Computed values

formula, system, theory, remark, result
polar orthorhombic (Pca21) Hf0.5Zr0.5O2 with Ga on 6.25% of the cation sites and compensating vacancies on 1.56% of the O sites, "(001) film at -3% biaxial strain, one quasi-random Hf15Zr15Ga2O63 cell, single domain, axis 1 the long one and 3 along the polarization as counted from fluorite", r2SCAN meta-GGA, not checked against measurements, elastic constant C11 432 GPa; elastic constant C22 409 GPa; elastic constant C33 437 GPa; elastic constant C23 166 GPa; elastic constant C13 129 GPa; elastic constant C12 209 GPa
"La,Ta-codoped polar orthorhombic HfO2 (Pca2₁) with 3.12% La and 3.12% Ta on the cation sites", "stress-free, one Hf30LaTaO64 SQS, monodomain, 1 = long axis, 3 = polarization direction with fluorite as the nonpolar reference", r2SCAN meta-GGA, not checked against measurements, elastic constant C11 359 GPa; elastic constant C22 406 GPa; elastic constant C33 394 GPa; elastic constant C23 133 GPa; elastic constant C13 104 GPa; elastic constant C12 140 GPa
polar orthorhombic (Pca21) HfO2 with Mn on 6.25% of the cation sites and compensating vacancies on 3.12% of the O sites, "stress-free, one quasi-random Hf30Mn2O62 cell, single domain, axis 1 the long one and 3 along the polarization as counted from fluorite", r2SCAN+rVV10, not checked against measurements, elastic constant C11 373 GPa; elastic constant C22 380 GPa; elastic constant C33 388 GPa; elastic constant C23 129 GPa; elastic constant C13 116 GPa; elastic constant C12 144 GPa
La-doped wurtzite Al0.75Sc0.25N with La on 16.7% of cation sites, "(0001) film, +1% biaxial strain, one Al28Sc12La8N48 SQS, single-domain", r2SCAN meta-GGA, not checked against measurements, elastic constant C11 215 GPa; elastic constant C12 120 GPa; elastic constant C13 110 GPa; elastic constant C33 200 GPa; elastic constant C44 71 GPa
w-GaN with 18.8% Ge and 6.25% compensating vacancies on the cation sublattice, "unstressed single-domain crystal, disorder represented by a single Ga36Ge9N48 quasirandom cell", DFT-LDA, not checked against measurements, elastic constant C11 324 GPa; elastic constant C12 118 GPa; elastic constant C13 87 GPa; elastic constant C33 357 GPa; elastic constant C44 87 GPa
12.5% Ce-substituted polar orthorhombic HfO2 (Pca21) with layer-by-layer dopant filling of adjacent cation planes normal to a, "0 GPa, relaxed Hf28Ce4O64 supercell, single domain, 1-axis on the long axis, 3-axis on the polarization vector as defined from cubic fluorite", r2SCAN+rVV10, not checked against measurements, elastic constant C11 375 GPa; elastic constant C22 390 GPa; elastic constant C33 370 GPa; elastic constant C23 129 GPa; elastic constant C13 115 GPa; elastic constant C12 156 GPa
"Gd,Nb-codoped polar orthorhombic ZrO2 (Pca2₁) with 3.12% Gd and 3.12% Nb on the cation sites", "stress-free, one Zr30GdNbO64 SQS, monodomain, 1 = long axis, 3 = polarization direction with fluorite as the nonpolar reference", HSE06 hybrid DFT, not checked against measurements, elastic constant C11 330 GPa; elastic constant C22 395 GPa; elastic constant C33 387 GPa; elastic constant C23 128 GPa; elastic constant C13 94 GPa; elastic constant C12 126 GPa
Lu-doped wurtzite AlN with Lu on 8.33% of cation sites, "(0001) film, +2% biaxial strain, one Al44Lu4N48 SQS, single-domain", DFT (PBEsol), not checked against measurements, elastic constant C11 315 GPa; elastic constant C12 115 GPa; elastic constant C13 112 GPa; elastic constant C33 253 GPa; elastic constant C44 112 GPa
Y-doped wurtzite Al0.75Sc0.25N with Y on 16.7% of cation sites, "(0001) film, 0% biaxial strain, one Al28Sc12Y8N48 SQS, single-domain", DFT-LDA, not checked against measurements, elastic constant C11 264 GPa; elastic constant C12 152 GPa; elastic constant C13 135 GPa; elastic constant C33 178 GPa; elastic constant C44 90 GPa
HfO2 in space group Pca2₁ (No. 29), "single-domain (111) epitaxial film at 0% in-plane biaxial strain, 1 ∥ long axis, 3 ∥ polarization defined relative to the fluorite phase", r2SCAN+rVV10, not checked against measurements, elastic constant C11 414 GPa; elastic constant C22 420 GPa; elastic constant C33 408 GPa; elastic constant C23 135 GPa; elastic constant C13 121 GPa; elastic constant C12 160 GPa
"Sc,Mo-codoped polar orthorhombic ZrO2 (Pca2₁) with 6.25% Sc and 3.12% Mo on the cation sites", "stress-free, one Zr29Sc2MoO64 SQS, monodomain, 1 = long axis, 3 = polarization direction with fluorite as the nonpolar reference", HSE06 hybrid DFT, not checked against measurements, elastic constant C11 285 GPa; elastic constant C22 376 GPa; elastic constant C33 377 GPa; elastic constant C23 118 GPa; elastic constant C13 75 GPa; elastic constant C12 104 GPa
"oxygen-deficient ferroelectric o-phase HfO2 (Pca2_1), uncompensated, O-site vacancy fraction 3.12%", "monodomain (111) film under 0% biaxial epitaxial strain, Hf32O62 cell, long axis along 1, polarization (relative to fluorite) along 3", DFT (PBEsol), not checked against measurements, elastic constant C11 387 GPa; elastic constant C22 383 GPa; elastic constant C33 358 GPa; elastic constant C23 124 GPa; elastic constant C13 116 GPa; elastic constant C12 153 GPa
La-doped wurtzite Al0.75Sc0.25N with La on 8.33% of cation sites, "(0001) film, +2% biaxial strain, one Al32Sc12La4N48 SQS, single-domain", r2SCAN+rVV10, not checked against measurements, elastic constant C11 252 GPa; elastic constant C12 124 GPa; elastic constant C13 117 GPa; elastic constant C33 200 GPa; elastic constant C44 93 GPa
wurtzite AlN with Gd on 33.3% of the cation sites, "(0001) film at -2% biaxial strain, one quasi-random Al32Gd16N48 cell, single domain", r2SCAN+rVV10, not checked against measurements, elastic constant C11 249 GPa; elastic constant C12 134 GPa; elastic constant C13 127 GPa; elastic constant C33 268 GPa; elastic constant C44 52 GPa
"wz-AlN with In on 8.33% of all cation sites, ordered into alternate cation layers along c", "Al44In4N48 supercell, zero stress, monodomain", HSE06 hybrid DFT, not checked against measurements, elastic constant C11 385 GPa; elastic constant C12 137 GPa; elastic constant C13 108 GPa; elastic constant C33 373 GPa; elastic constant C44 113 GPa
Gd-doped wurtzite GaN with Gd on 4.17% of cation sites, "unstressed single-domain crystal, disorder represented by a single Ga46Gd2N48 quasirandom cell", r2SCAN meta-GGA, not checked against measurements, elastic constant C11 338 GPa; elastic constant C12 130 GPa; elastic constant C13 101 GPa; elastic constant C33 365 GPa; elastic constant C44 90 GPa
polar orthorhombic (Pca21) ZrO2 with Si on 3.12% of the cation sites, "stress-free, one Zr31SiO64 SQS, monodomain, 1 = long axis, 3 = polarization direction with fluorite as the nonpolar reference", DFT-LDA, not checked against measurements, elastic constant C11 367 GPa; elastic constant C22 380 GPa; elastic constant C33 375 GPa; elastic constant C23 134 GPa; elastic constant C13 122 GPa; elastic constant C12 147 GPa
polar orthorhombic (Pca21) HfO2 with Si on 6.25% of the cation sites, "(001) thin film under -1% epitaxial strain, equal biaxial, one Hf30Si2O64 SQS supercell, single-domain, Cartesian 1 along the longest lattice vector of the polar cell, 3 along +P with fluorite as the zero of polarization", r2SCAN+rVV10, not checked against measurements, elastic constant C11 355 GPa; elastic constant C22 397 GPa; elastic constant C33 413 GPa; elastic constant C23 142 GPa; elastic constant C13 102 GPa; elastic constant C12 146 GPa
polar orthorhombic (Pca21) ZrO2 with Ti on 6.25% of the cation sites, "(111) thin film under -1% epitaxial strain, equal biaxial, one Zr30Ti2O64 SQS supercell, single-domain, Cartesian 1 along the longest lattice vector of the polar cell, 3 along +P with fluorite as the zero of polarization", DFT (PBEsol), not checked against measurements, elastic constant C11 370 GPa; elastic constant C22 373 GPa; elastic constant C33 357 GPa; elastic constant C23 123 GPa; elastic constant C13 111 GPa; elastic constant C12 148 GPa
wurtzite AlN with 8.33% Zn and 8.33% Ti on the cation sublattice, "(0001) film, 0% biaxial strain, one Al40Zn4Ti4N48 SQS, single-domain", r2SCAN meta-GGA, not checked against measurements, elastic constant C11 372 GPa; elastic constant C12 142 GPa; elastic constant C13 114 GPa; elastic constant C33 331 GPa; elastic constant C44 110 GPa
polar o-ZrO2 with 3.12% of the cations replaced by Sr and 1.56% of the O sites left vacant as compensation, "(111) thin film under -1% epitaxial strain, equal biaxial, one Zr31SrO63 SQS supercell, single-domain, Cartesian 1 along the longest lattice vector of the polar cell, 3 along +P with fluorite as the zero of polarization", DFT-LDA, not checked against measurements, elastic constant C11 400 GPa; elastic constant C22 371 GPa; elastic constant C33 353 GPa; elastic constant C23 125 GPa; elastic constant C13 134 GPa; elastic constant C12 169 GPa
"Zn,O-codoped wurtzite Al0.75Sc0.25N with 4.17% of the cation sites occupied by Zn and 4.17% of the anion sites by O", "unstressed single-domain crystal, disorder represented by a single Al34Sc12Zn2N46O2 quasirandom cell", r2SCAN meta-GGA, not checked against measurements, elastic constant C11 319 GPa; elastic constant C12 141 GPa; elastic constant C13 125 GPa; elastic constant C33 249 GPa; elastic constant C44 101 GPa
Ga-doped wurtzite Al0.67Sc0.33N with Ga on 8.33% of cation sites, "(0001) film, +2% biaxial strain, one Al28Sc16Ga4N48 SQS, single-domain", r2SCAN+rVV10, not checked against measurements, elastic constant C11 293 GPa; elastic constant C12 139 GPa; elastic constant C13 129 GPa; elastic constant C33 166 GPa; elastic constant C44 114 GPa
Mg-doped wurtzite ZnO with Mg on 16.7% of cation sites, "(0001) film, -2% biaxial strain, one Zn40Mg8O48 SQS, single-domain", DFT-LDA, not checked against measurements, elastic constant C11 221 GPa; elastic constant C12 141 GPa; elastic constant C13 128 GPa; elastic constant C33 269 GPa; elastic constant C44 35 GPa
polar orthorhombic (Pca21) Hf0.5Zr0.5O2 with Mg on 3.12% of the cation sites and compensating vacancies on 1.56% of the O sites, "stress-free, one quasi-random Zr16Hf15MgO63 cell, single domain, axis 1 the long one and 3 along the polarization as counted from fluorite", r2SCAN meta-GGA, not checked against measurements, elastic constant C11 351 GPa; elastic constant C22 388 GPa; elastic constant C33 391 GPa; elastic constant C23 127 GPa; elastic constant C13 103 GPa; elastic constant C12 133 GPa
polar orthorhombic (Pca21) Hf0.5Zr0.5O2, "(001) film at +1% biaxial strain, one quasi-random Hf16Zr16O64 cell, single domain, axis 1 the long one and 3 along the polarization as counted from fluorite", DFT (PBEsol), not checked against measurements, elastic constant C11 333 GPa; elastic constant C22 378 GPa; elastic constant C33 360 GPa; elastic constant C23 119 GPa; elastic constant C13 99 GPa; elastic constant C12 121 GPa
polar orthorhombic (Pca21) ZrO2 with Ce on 6.25% of the cation sites, "(001) thin film under +3% epitaxial strain, equal biaxial, one Zr30Ce2O64 SQS supercell, single-domain, Cartesian 1 along the longest lattice vector of the polar cell, 3 along +P with fluorite as the zero of polarization", r2SCAN meta-GGA, not checked against measurements, elastic constant C11 90 GPa; elastic constant C22 321 GPa; elastic constant C33 318 GPa; elastic constant C23 95 GPa; elastic constant C13 22 GPa; elastic constant C12 2 GPa
"GaN (wurtzite, P6_3mc)", "(0001) film strained biaxially by -1%, no domain walls", DFT (PBEsol), not checked against measurements, elastic constant C11 361 GPa; elastic constant C12 143 GPa; elastic constant C13 97 GPa; elastic constant C33 403 GPa; elastic constant C44 90 GPa
"polar orthorhombic (Pca21) ZrO2 with La on 6.25% of the cation sites, Gd on 6.25% of the cation sites and compensating vacancies on 3.12% of the O sites", "stress-free, one quasi-random Zr28La2Gd2O62 cell, single domain, axis 1 the long one and 3 along the polarization as counted from fluorite", r2SCAN+rVV10, not checked against measurements; the polar phase is strongly distorted, elastic constant C11 306 GPa; elastic constant C22 375 GPa; elastic constant C33 371 GPa; elastic constant C23 136 GPa; elastic constant C13 102 GPa; elastic constant C12 138 GPa
wurtzite Ga0.75Sc0.25N with charge-compensating vacancies on 2.08% of cation sites and 2.08% of N sites, "unstressed single-domain crystal, disorder represented by a single Ga35Sc12N47 quasirandom cell", r2SCAN+rVV10, not checked against measurements, elastic constant C11 272 GPa; elastic constant C12 129 GPa; elastic constant C13 104 GPa; elastic constant C33 254 GPa; elastic constant C44 72 GPa
wurtzite AlN with In on 8.33% of the cation sites and Y on 8.33% of the cation sites, "stress-free, one quasi-random Al40In4Y4N48 cell, single domain", DFT-LDA, not checked against measurements, elastic constant C11 333 GPa; elastic constant C12 142 GPa; elastic constant C13 116 GPa; elastic constant C33 317 GPa; elastic constant C44 94 GPa
polar orthorhombic (Pca21) ZrO2 with Yb on 6.25% of the cation sites and compensating vacancies on 1.56% of the O sites, "stress-free, one quasi-random Zr30Yb2O63 cell, single domain, axis 1 the long one and 3 along the polarization as counted from fluorite", HSE06 hybrid DFT, not checked against measurements, elastic constant C11 338 GPa; elastic constant C22 390 GPa; elastic constant C33 390 GPa; elastic constant C23 130 GPa; elastic constant C13 102 GPa; elastic constant C12 134 GPa